rigid-ion Morse (force field) predicts that rhombohedral LiAlSn2O6 in R3 (remark: without LO-TO splitting) has a maximum zone-center phonon frequency (no LO-TO splitting) of 811 1/cm.
PET-OMAD-S (machine-learned potential) gives trigonal Ti2MoCN2 in P3m1 (remark: without LO-TO splitting) a maximum zone-center phonon frequency (no LO-TO splitting) of 675 1/cm.
PBE gives orthorhombic TiWO4 in Cmmm (remark: without LO-TO splitting) a maximum zone-center phonon frequency (no LO-TO splitting) of 653 1/cm.
Experimentally, TlCl (Pm-3m) has a zone-centre TO phonon of 63 cm⁻¹ (infrared reflectivity oscillator fit). PBEsol predicts that B2 thallium chloride (remark: without LO-TO splitting) has a maximum zone-center phonon frequency (no LO-TO splitting) of 57 1/cm.